DFT results

| Compound | Symmetry | System | Method | Result |
|---|---|---|---|---|
| ScP | Fm-3m | on the lattice of ScAs | r2SCAN | Drude plasma energy ħω_p averaged over directions 2.150 eV; directionally averaged resistivity–mean free path product 67.57 10⁻¹⁶ Ω m²; isotropic Poisson ratio (VRH) 0.186; v$_{L}$ (polycrystal) 6.970 km/s; transverse wave speed c$_{T}$ in a polycrystalline solid 4.330 km/s; θ$_{D}$ from elastic constants 519.1 K |
| cubic LaIn$_{3}$ | Pm$\bar{3}$m | - | r2SCAN | Drude plasma energy ħω_p averaged over directions 5.932 eV; directionally averaged resistivity–mean free path product 12.01 10⁻¹⁶ Ω m² |